Simulation summary

Task: estimate the CCSD(T)//ωB97X-D3(BJ) result for the gas-phase dissociative ionization e⁻ + NEt → CH3CHN⁺ (rearranged) + H + 2 e⁻ (parent molecule: ethylnitrene) (remark: not checked against measurements).
Answer: minimum energy thermochemically required for the reaction at 0 K 7.72 eV

Task: estimate the r2SCAN molecular dynamics result for a primary N recoil in silicon nitride (beta-Si₃N₄, struck atom on a threefold rotation axis, 3 bonds to Si, simulation box of 182 atoms at 0 K, momentum transferred at approx. 3° to [11-20], 22° from the vector to a bonded atom, N atom 4.8 Å ahead and 0.2 Å off the recoil line) (remark: not checked against measurements).
Answer: total formation energy of the relaxed defects left by a recoil of 32.6 eV 9.69 eV and total formation energy of the relaxed defects left by a recoil of 35.7 eV 9.69 eV

Task: estimate the transition-state theory on rev-vdW-DF2//r2SCAN+rVV10 result for methoxo(methyl)bis(methylcyclopentadienyl)hafnium adsorbed on methylated a-SiO₂ representing SiOCH, with surface densities of 2.8 nm⁻² for Si-CH₃ and 1.4 nm⁻² for OH (A = 1.45 nm² per cell) (remark: not checked against measurements; one patch of a glass that a learned potential made; the slab may have a lower form).
Answer: Arrhenius desorption activation energy of the intact molecule at 250 °C 0.89 eV, log10(k_des/s⁻¹) for molecular desorption at 150 °C 9.8 and log10(k_des/s⁻¹) for molecular desorption at 250 °C 11.8

Task: estimate the rev-vdW-DF2//r2SCAN+rVV10 result for the reaction In(NMe2)2* + F* + Ga(NMe2)3(g) → In(NMe2)3* + GaF(NMe2)2(g) at a top In atom (originally bonded to 3 O and 3 F) on fluorinated bixbyite In₂O₃(111) with 3.4 F/nm² (surface area of 1.78 nm² per cell) (remark: not checked against measurements; a state may be metastable).
Answer: reaction energy of ligand uptake 0.66 eV

Q: What does B2GP-PLYP-D3(BJ)//ωB97X-D3(BJ) give for the gas-phase electron-impact dissociative ionization Nb(NH₂)₂ + e⁻ → NH₂⁺ + Nb(NH₂) + 2e⁻ (remark: not checked against measurements)?
A: The minimum energy thermochemically required for the reaction at 0 K is 15.15 eV.

Task: estimate the RPBE on r2SCAN geometries result for Pd on Ti's site in amorphous Ti42C17N41 (mean over sites) (remark: not checked against measurements; a learned potential made the glass).
Answer: energy of substitution with Pd and Ti chemical potentials taken from the bulk elements 3.73 eV

Task: estimate the HSE06 on r2SCAN+rVV10 geometries result for a freestanding ZrO₂ membrane with (101) faces and 7 cation layers, derived from the polar oIII polymorph (Pca2_1) (polar axis along c, clean surfaces) (remark: not checked against measurements; it may have no barrier to the lower form; only metastable).
Answer: vacuum level on the side the polarization points toward minus that on the opposite side -1.56 eV

Task: estimate the rev-vdW-DF2 result for the reaction Ta((CH3)3CN)(N(CH3)2)2(NH)* → Ta((CH3)3CN)(N(CH3)2)2N* + H* on N-terminated ε-TaN(10-11) (remark: this method missed its lab check).
Answer: Ea from the adsorbed reactant 0.85 eV